DFT results

Compound	System	Theory	Theoretical bandgap energy [eV]
B2CTe	2D form	HSE06	0.00